{"compound": "Fr2TlScCl6", "space_group": "Fm-3m", "method": "r2SCAN meta-GGA", "remark": "doubtful", "electron effective mass [electron masses]": 2.02}
{"compound": "YInSe2", "space_group": "R-3m", "method": "r2SCAN meta-GGA", "electron effective mass [electron masses]": 0.71}
{"compound": "Cs2SrPbCl6", "space_group": "Fm-3m", "method": "DFT-LDA", "electron effective mass [electron masses]": 0.53}
{"compound": "Hf2SnTiO8", "space_group": "Cmm2", "method": "r2SCAN meta-GGA", "electron effective mass [electron masses]": 1.20}
{"compound": "CaZnO2", "space_group": "Pnma", "method": "DFT-LDA", "electron effective mass [electron masses]": 0.34}
{"compound": "Na2CaPbBr6", "space_group": "R3", "method": "DFT-LDA", "electron effective mass [electron masses]": 1.06}
{"compound": "Mg5O2Te3", "space_group": "I-4m2", "method": "DFT (PBEsol)", "electron effective mass [electron masses]": 0.19}
{"compound": "Tl3VSeS3", "space_group": "R3m", "method": "r2SCAN meta-GGA", "remark": "doubtful", "electron effective mass [electron masses]": 1.31}
{"compound": "ordered TiS2Br1.5Cl0.5", "space_group": "P1", "method": "rVV10", "remark": "doubtful", "electron effective mass [electron masses]": 2.69}
{"compound": "SnPbTi2O6", "space_group": "P4mm", "method": "DFT-LDA", "remark": "doubtful: it relaxed to a cell whose proportions differ from the given one's by over 8%", "electron effective mass [electron masses]": 0.83}
{"compound": "GaAl3P2Sb2", "space_group": "Cm", "method": "DFT-LDA", "electron effective mass [electron masses]": 0.20}
{"compound": "TiIrP", "space_group": "F-43m", "method": "r2SCAN meta-GGA", "electron effective mass [electron masses]": 0.58}